{"formula": "tetragonal VTa₅Pt₂", "sg": "P-4m2", "xc": "LAK", "atomic volume [Å³ per atom]": 17.3}
{"formula": "Ba2ZrPbO6", "sg": "Fm-3m", "xc": "r²SCAN", "atomic volume [Å³ per atom]": 15.3}
{"formula": "orthorhombic Al₂Rh", "sg": "Pmmm", "xc": "rev-vdW-DF2", "density of states within about 0.2 eV of the Fermi energy [states/eV per atom]": 0.298}
{"formula": "MnAgZnIn", "sg": "P4mm", "case": "-1.5% uniaxial strain along [110]", "xc": "AM05", "density of states within about 0.2 eV of the Fermi energy [states/eV per atom]": 0.520, "mean magnitude of the group velocity on the Fermi surface [10⁵ m/s]": 4.092, "largest on-site spin moment [Bohr magnetons]": 2.967, "uniaxial stress (+ tensile, − compressive) [GPa]": -1.167}